formula; case; functional; remark; result
alpha-cristobalite SiO2 (101) surface carrying 4.9 × 10¹⁴ single silanols/cm²; band of the Si-H stretch of SiH3 bonded to O (3 modes per cell) at the reacting site after the step O-H* + SiH3(NiPr2) → O-SiH3* + HNiPr2, 1.6 nm² cell; r²SCAN+rVV10; "not checked against measurements; the product may have lower forms"; infrared intensity (per cell, field normal to the surface) 37 km/mol
CH3Cl adspecies on the Si termination of Mo3Si(110); -; detailed balance with unit sticking on optB88-vdW//rev-vdW-DF2; the same calculation in rev-vdW-DF2 missed its lab check on binding energies; "log10 of the desorption rate constant in s⁻¹ (200 °C) 10.0; log10 of the desorption rate constant in s⁻¹ (300 °C) 10.8; log10 of the desorption rate constant in s⁻¹ (400 °C) 11.4"